Within r2SCAN+SOC, free holes in RbCaAs (space group P4/nmm) is found to have a highest power factor over relaxation time (300 K) of 17 ×10¹⁰ W/(m K² s), a highest power factor over relaxation time (600 K) of 21 ×10¹⁰ W/(m K² s) and a highest power factor over relaxation time (900 K) of 23 ×10¹⁰ W/(m K² s).